SrY3Pt2As4 [R3m, no. 160], element: As; r²SCAN; mean screening shift of As 3d5/2: 0.10 eV
YCuAs2 [P4/nmm, no. 129], element: As; r²SCAN; mean screening shift of As 3d5/2: -0.07 eV